DFT results

DFT (PBEsol) run on trigonal Sc2Ir3Ga (P-3m1, #164), (10-10)-oriented surface, t_film = 3.8 Å finished: WF = 3.1 eV
rVV10 run on monoclinic MoReS4 (Pm, #6) finished: atomic volume = 18 Å^3/atom